Simulation summary

compound & symmetry & system & method & remark & result \\
\hline
BaPtN & P4$_{2}$/mmc, tetragonal & - & MGGAC & - & density of states N(E) averaged over approximately E$_{F}$ ± 0.4 eV 0.304 states/eV per atom \\
Cu$_{2}$Te & C2/m, monoclinic & neutral native tellurium interstitial, supercell of 24 atoms & rVV10 & - & density of states N(E) averaged over approximately E$_{F}$ ± 0.4 eV 0.329 states/eV per atom \\
WRuNi$_{2}$ & P4/mmm, tetragonal & substitutional platinum on the ruthenium site, 1 of 8 replaced & optB88-vdW & - & density of states N(E) averaged over approximately E$_{F}$ ± 0.4 eV 0.813 states/eV per atom \\
Ta$_{3}$B$_{2}$ & P4/mbm, tetragonal & substitutional zirconium on the tantalum site (12-fold site), 1 of 24 replaced & r2SCAN+SOC & doubtful: the average over energy may be far from the value at the Fermi level itself, and can even change the other way & density of states N(E) averaged over approximately E$_{F}$ ± 0.4 eV 0.299 states/eV per atom \\
URhSn & P-62m & neutral Sn vacancy, 27-atom cell & r²SCAN & - & density of states N(E) averaged over approximately E$_{F}$ ± 0.4 eV 0.982 states/eV per atom; spin polarization near the Fermi level 53.63 %; total spin magnetic moment of the cell 20.56 μ_B; highest spin moment of any atom 2.356 μ_B \\
La8AsSe4S3 & R-3m & - & r²SCAN & - & density of states N(E) averaged over approximately E$_{F}$ ± 0.4 eV 0.501 states/eV per atom \\
Cd2SeTe & P4/nmm & Ga substituting for Cd (next to 1 Se and 5 Te), 25% Ga & r²SCAN & - & density of states N(E) averaged over approximately E$_{F}$ ± 0.4 eV 0.141 states/eV per atom \\
Zr3Co8Zn & Cm & neutral Zr vacancy (next to 12 Co and 4 Zr), 36-atom cell & r2SCAN+rVV10 & - & density of states N(E) averaged over approximately E$_{F}$ ± 0.4 eV 0.873 states/eV per atom; spin polarization near the Fermi level -42.12 %; total spin magnetic moment of the cell 30.27 μ_B; highest spin moment of any atom 1.748 μ_B \\
Ge$_{4}$Si$_{11}$C & Pm, monoclinic & substitutional magnesium on the silicon site (site 9 of 11), 1 of 22 replaced & HSE & doubtful: the cell, or its vacuum, may be too small for this result & density of states N(E) averaged over approximately E$_{F}$ ± 0.4 eV 0.047 states/eV per atom \\
Co$_{2}$CuAl$_{3}$ & P4/mmm, tetragonal & - & HSE & - & density of states N(E) averaged over approximately E$_{F}$ ± 0.4 eV 0.236 states/eV per atom \\
Ni$_{6}$CuAl$_{5}$ & C2/m, monoclinic & - & GGA-PBEsol & - & density of states N(E) averaged over approximately E$_{F}$ ± 0.4 eV 0.522 states/eV per atom \\
SrScPt$_{2}$In & I-4m2, tetragonal & - & GGA-PBEsol & - & density of states N(E) averaged over approximately E$_{F}$ ± 0.4 eV 0.647 states/eV per atom \\
TaVN & P3m1, trigonal & substitutional molybdenum on the tantalum site, 1 of 9 replaced & HSE & - & density of states N(E) averaged over approximately E$_{F}$ ± 0.4 eV 0.398 states/eV per atom \\
Ta$_{2}$W$_{4}$Mo & R-3m, rhombohedral & substitutional rhenium on the tungsten site (next to 3 Mo, 4 Ta and 7 W), 1 of 16 replaced & LDA & - & density of states N(E) averaged over approximately E$_{F}$ ± 0.4 eV 0.412 states/eV per atom \\
AuIr$_2$Te$_4$ & Fd-3m, #227 & neutral iridium vacancy (V$_{\mathrm{Ir}}$), 56 atoms/cell & HSE & - & density of states N(E) averaged over approximately E$_{F}$ ± 0.4 eV 0.372 states/eV per atom \\
Mg3YPd4 & P4/mmm & - & MS-B86bl & - & density of states N(E) averaged over approximately E$_{F}$ ± 0.4 eV 0.393 states/eV per atom \\
ZrGe & Cmcm, orthorhombic & neutral interstitial carbon atom, supercell of 24 atoms & HSE & - & density of states N(E) averaged over approximately E$_{F}$ ± 0.4 eV 0.314 states/eV per atom \\
Co6Hf2ZrSi6 & Fmmm & Ga substituting for Si (site 2 of 2), 1 in 18 & GGA-PBEsol & - & density of states N(E) averaged over approximately E$_{F}$ ± 0.4 eV 0.565 states/eV per atom \\
LiCu3MnSe4 & P-43m & - & GGA-PBEsol & - & density of states N(E) averaged over approximately E$_{F}$ ± 0.4 eV 0.431 states/eV per atom; spin polarization near the Fermi level 84.35 %; highest spin moment of any atom 3.066 μ_B \\
NiAs-type AlAs & P63/mmc & Mn substituting for Al, 1 in 18 & r²SCAN & doubtful & density of states N(E) averaged over approximately E$_{F}$ ± 0.4 eV 0.186 states/eV per atom \\
Ti6Pb2O & P-3m1 & Mn substituting for Pb, 1 in 6 & GGA-PBEsol & - & density of states N(E) averaged over approximately E$_{F}$ ± 0.4 eV 1.081 states/eV per atom; spin polarization near the Fermi level 5.06 %; total spin magnetic moment of the cell 2.932 μ_B; highest spin moment of any atom 2.978 μ_B \\
Sc3GaO & Pm-3m & - & LDA & - & density of states N(E) averaged over approximately E$_{F}$ ± 0.4 eV 0.640 states/eV per atom \\
ZrMn$_{6}$GaGe$_{5}$ & P-6m2, hexagonal & substitutional aluminum on the germanium site (site 4 of 4), 1 of 15 replaced & GGA-PBEsol & - & density of states N(E) averaged over approximately E$_{F}$ ± 0.4 eV 0.650 states/eV per atom; spin polarization near the Fermi level 25.79 %; total spin magnetic moment of the cell 33.55 μ_B; highest spin moment of any atom 2.018 μ_B \\
YNbN$_{2}$ & P6$_{3}$/mmc, hexagonal & - & HSEsol & doubtful: the average over energy may be far from the value at the Fermi level itself, and can even change the other way & density of states N(E) averaged over approximately E$_{F}$ ± 0.4 eV 0.009 states/eV per atom \\
Ti$_{7}$VC$_{4}$ & R3m, rhombohedral & - & r2SCAN+SOC & - & density of states N(E) averaged over approximately E$_{F}$ ± 0.4 eV 0.599 states/eV per atom \\
AuAgGe$_{4}$P$_{4}$ & P2/c, monoclinic & - & BEEF-vdW & - & density of states N(E) averaged over approximately E$_{F}$ ± 0.4 eV 0.326 states/eV per atom \\
Pt$_{3}$NiSe$_{8}$ & R-3m, rhombohedral & substitutional phosphorus on the selenium site (next to 3 Pt), 1 of 32 replaced & OFR2 & - & density of states N(E) averaged over approximately E$_{F}$ ± 0.4 eV 0.263 states/eV per atom \\
LaTi2Ir2 & I4/mmm & neutral Ti vacancy, 25-atom cell & GGA-PBEsol & - & density of states N(E) averaged over approximately E$_{F}$ ± 0.4 eV 0.895 states/eV per atom \\
U$_{4}$Te$_{3}$O$_{4}$ & I4/mmm, tetragonal & substitutional nitrogen on the oxygen site, doped with 12.5% nitrogen & GGA-PBEsol & - & density of states N(E) averaged over approximately E$_{F}$ ± 0.4 eV 1.744 states/eV per atom; spin polarization near the Fermi level 93.04 %; total spin magnetic moment of the cell 18.9 μ_B; highest spin moment of any atom 1.885 μ_B \\
Fe$_{4}$AlSi$_{3}$ & P4/mmm, tetragonal & neutral vacancy on the aluminum sublattice, supercell of 32 atoms & MS1 & - & density of states N(E) averaged over approximately E$_{F}$ ± 0.4 eV 0.573 states/eV per atom \\
CoPt3 & Pm-3m & Ge substituting for Pt, 1 in 24 & r²SCAN & - & density of states N(E) averaged over approximately E$_{F}$ ± 0.4 eV 0.727 states/eV per atom; spin polarization near the Fermi level -20.58 %; total spin magnetic moment of the cell 22.85 μ_B; highest spin moment of any atom 2.288 μ_B \\
TaTi$_{7}$N$_{4}$ & Immm, orthorhombic & closely spaced dopants & r²SCAN & - & density of states N(E) averaged over approximately E$_{F}$ ± 0.4 eV 0.459 states/eV per atom \\